Simulation summary

| formula | space group | system | method | remark | result |
|---|---|---|---|---|---|
| β-Si3N4 | P63/m | Sb on N's site, on the N site with 3 Si neighbours at a mean 1.74 Å, net spin 0 μB at charge +2 and 1 μB at charge +1, in a metastable form at charge +2 | r²SCAN | it has rearranged away from the named sites; one charge is never the lowest (negative U); such values missed their lab check | Franck–Condon shift dFC in charge state +2, from the geometry of charge state +1 1.20 eV; SHR in charge state +2, from the geometry of charge state +1 29; effective phonon energy ħΩ in charge state +2, along the +2/+1 configuration coordinate 36 meV; Franck–Condon shift dFC in charge state +1, from the geometry of charge state +2 1.19 eV; SHR in charge state +1, from the geometry of charge state +2 29; effective phonon energy ħΩ in charge state +1, along the +2/+1 configuration coordinate 36 meV |
| AlN(10-10) with Al-NH₂ and N-H surface groups, one on each top Al and N atom | - | reaction N-H* + N-AlMeCl* → (N)2AlCl* + CH4 (later ligand exchange; following N-H* + AlMe2Cl → N-AlMeCl* + CH4; the grafted Al is bonded to one N and one NH2 of the surface), 0.93 nm² cell | rev-vdW-DF2//r2SCAN+rVV10 | not checked against measurements | reaction energy to the separated products at the best site found 0.40 eV |
| the gas-phase dissociation NbOCl → NbO + Cl | - | - | r2SCAN-D4//ωB97X-D3(BJ) | not checked against measurements | bond cleavage energy at 0 K 4.52 eV |
| amorphous SiO₂ with 4.1 OH/nm² | - | band of the twist of CH2 bonded to C and N (2 modes per cell) at the reacting site after the step O-H* + O-Hf(NEtMe)3* → (O)2Hf(NEtMe)2* + HNEtMe (earlier: Hf(NEtMe)4 binds at O-H and loses NEtMe as HNEtMe), 1.5 nm² cell | PBEsol | not checked against measurements; one small patch, and a learned potential made the glass; the product may have lower forms | IR band intensity per simulation cell (electric field along the surface normal) 3.4 km/mol |
| reaction Mo(CH3NCH2)(N(CH3)2)* → Mo(N(CH3)2)* + CH3NCH2* on Si-terminated tetragonal MoSi2(112) | - | - | r2SCAN+rVV10//rev-vdW-DF2 | this method puts whole depositions too far uphill | ΔE of reaction with adsorbates at infinite separation 0.45 eV |
| rutile phase of TiO₂ | - | (100) film clamped to the lattice of RhO2, space group Pnn2, the ideal rutile cell's axes, single domain at 0 K and fixed strain | LDA | the same calculation in r2SCAN+rVV10 missed its lab check; the cell is polar, so this may be a frozen ferroelectric's response; undoped rutile TiO2 comes out much too soft | avg. static dielectric constant κ 122; static εr perpendicular to the film surface 138; static k-value in the a direction 138; static permittivity εb 115; static permittivity parallel to the c axis 114 |
| F⁻-mediated splitting of Si(OH)₃-NHBH₂ (SiBN model cluster) at its Si–N bond under aqueous conditions | - | 3 further explicit waters, etchant at 1 mol/L, associative path | LC-ωPBE-D3(BJ)/SMD//B3LYP-D4 | this method missed its lab check; ωB97M-V's Si-N barriers are far below those from measured etch rates | Gibbs energy of activation at 25 °C taken as the largest increase from the reactants or any preceding minimum 111.2 kJ mol⁻¹; log₁₀(k_TST/s⁻¹) per bond (25 °C, [etchant] = 1 M) -6.7 |
| reaction CH₃CH₂OH* + O* → CH₃CH₂O* + OH* on the W(110) surface | - | - | rev-vdW-DF2 | this method missed its lab check; a lower minimum lies just before the saddle | ΔE‡ from the separately adsorbed reactants 0.27 eV |
| third intermediate in the aqueous cleavage of the Si-N bond of SiF3-N(SiH3)2 (a cluster model of silicon nitride) by water (helped by F⁻) | - | 3 further explicit waters, etchant at 1 mol/L, associative path; at this point: adduct | ωB97M-V/SMD//B3LYP-D4 | - | Wiberg bond order (WBO) of the silicon–nitrogen bond to the leaving group 0.57; central Si atomic charge (IAO) 1.91 e; intrinsic atomic orbital (IAO) charge of the departing nitrogen -1.33 e; Wiberg bond index (WBI) for the new Si-O bond 0.55 |
| the hcp Ru(0001) / one sheet of h-BN / hcp Ru(0001) junction | - | listed from the bottom up, matched at 13:16:13 surface cells, strained by up to 1.4%, each crystal's close-packed rows turned from the last one's by 14° then 14°, taking the sheet's zigzag rows | vdW-DF-cx | the same calculation in r2SCAN missed its lab check; an idealized interface; a layer is distorted or partly rebuilt | work of adhesion (between the h-BN and the upper Ru) 1.11 J/m² |
| cubic InSb | F-43m | (112) APB, after sliding sideways from the ideal structure, mean of two inequivalent boundaries | LDA on r2SCAN geometries | not checked against measurements; the two boundaries charge each other, so it depends on their spacing | fault energy per unit area 282 mJ/m² |
| amorphous indium gallium zinc oxide with an atomic ratio of In:Ga:Zn = 10:1:1 | - | In atom (bonded to 5 O; 2.14 Å from the defect) at an O vacancy (charge +2; the missing O was bonded to 4 In; nearest metals In at 2.1 Å, In at 2.4 Å, In at 2.6 Å, In at 2.6 Å and Zn at 3.4 Å) | HSE06 on r2SCAN geometries | such values missed their lab check, which had only other elements; a learned potential made the glass | C_Q(¹¹⁵In) 205 MHz |
| gaseous Rh(CO)4 | - | - | ωB97X-D3(BJ) | - | permanent electric dipole moment (μ) 0.00 D |
| Pd2Si | P-62m | - | r2SCAN + Boltzmann transport | this method missed its lab check; the phonons aren't converged | ρa(673 K), phonon-limited 57.3 μΩ·cm; phonon-limited electrical resistivity along c at 673 K 43.1 μΩ·cm; direction-averaged phonon-limited resistivity at 673 K 51.6 μΩ·cm |
| the reaction CN* → C* + N* on Ni/Si-terminated NiSi(010) (axes b < a < c) | - | - | rev-vdW-DF2 | - | C-N bond length in the transition state (breaking bond) 1.95 angstrom; ν_imag of the transition state (magnitude, slab frozen) 357 cm⁻¹; net Bader charge of the adsorbate at the transition state -2.95 e; change in forward activation energy on including zero-point energy -0.07 eV |
| O vacancy with two H inside, in amorphous InGaZnO (cation ratio In:Ga:Zn = 1:3:6) | - | - | HSE06 | a learned potential made the glass; not checked against measurements | std. dev. over sites of the min. single-hop barrier height, 2 H on metals → H on metal + OH, q = 0 0.41 eV; SD over sites of the lowest one-hop barrier, H moving among the metal atoms, q = 0 0.30 eV |
| polar o-HfO₂ with 6.25% of the cations replaced by Ti | - | (001) film at -2% biaxial strain, one quasi-random Hf30Ti2O64 cell, single domain, axis 1 the long one and 3 along the polarization as counted from fluorite | LDA | not checked against measurements | e33 piezoelectric coefficient -0.86 C m⁻²; e31 piezoelectric coefficient -0.86 C m⁻²; e32 piezoelectric coefficient -1.50 C m⁻²; e15 piezoelectric coefficient -0.03 C m⁻²; e24 piezoelectric coefficient 0.90 C m⁻² |
| N on O's site in amorphous In-Ga-Zn oxide (In:Ga:Zn = 1:3:2) | - | at an O site originally bonded to Ga at 1.89 Å, Zn at 1.99 Å, Zn at 1.99 Å, Zn at 2.00 Å | HSE06 (relaxed in HSE06) | a learned potential made the glass; not checked against measurements, and a related check on crystals missed; the RPA puts such levels lower in energy; one site in one model | (1+/1−) transition level below the conduction band 0.96 eV |
| transition state of the gas-phase silylation Rh(acac)3 + SiH4 → Rh(SiH3)(acac)2 + Hacac | - | singlet path; Hacac: acetylacetone (enol), acac: acetylacetonate | ωB97X-D3(BJ) | - | r_H–O (forming bond) 1.46 angstrom; MBO of the forming H–O bond 0.27 |
| loss of N⁺ from gas-phase N₂H⁺ leaving neutral NH | - | parent molecule: diazenyl radical | ωB97M-V//ωB97X-D3(BJ) | not checked against measurements | energy change on dissociation at 0 K 12.32 eV |
| neutral Ge atom interacting with a neutral La atom in vacuum | - | lowest electronic state found, head-on collision, by centre-of-mass energy | scalar-relativistic ωB97M-V | not checked against measurements | r_min(E = 1000 eV) 0.667 angstrom; r_min(E = 3000 eV) 0.4717 angstrom |
| clean platinum (111) surface | - | reaction Mo(MeCp)(CO)2(NO) → C8H6MoNO3* + H* (by C-H scission; Mo(MeCp)(CO)2(NO) = dicarbonyl(methylcyclopentadienyl)(nitrosyl)molybdenum), 1.07 nm² cell, gas at 10 Pa | transition-state theory on rev-vdW-DF2//r2SCAN+rVV10 | this method missed its lab check on sticking probabilities; assumes that the H is carried off; its electronic state is in doubt; with estimated vibrations | log10 of the site-normalized net reaction rate in s⁻¹ at 150 °C, with competing channels neglected 3.3; log10 of the site-normalized net reaction rate in s⁻¹ at 250 °C, with competing channels neglected 4.1; log10 of the site-normalized net reaction rate in s⁻¹ at 350 °C, with competing channels neglected 4.1; log10 of the site-normalized net reaction rate in s⁻¹ at 450 °C, with competing channels neglected 4.1 |
| TiCl₃ + rearranged SiH₃O⁺ + 2e⁻ channel in the electron ionization of gas-phase TiCl₃(OSiH₃) | - | - | CCSD(T)//ωB97X-D3(BJ) | not checked against measurements; some of this molecule's thresholds have a large triples correction | thermodynamic threshold energy at 0 K 11.13 eV |
| one V atom on free-standing pristine monolayer 1H-MoS2 | - | where it lands | r2SCAN+rVV10 | - | QB(V) 1.06 e; site-projected moment of V (Hirshfeld scheme) 3.12 μ_B; total magnetization 5 μ_B; closest V–S distance 2.29 angstrom; closest V–Mo distance 2.84 angstrom |